Simulation summary

orthorhombic Nb-Ru-Pt-Cu compound NbRuPtCu (Pmmm)
functional: DFT (r2SCAN)
mean interband ε″ (800–2500 nm): 39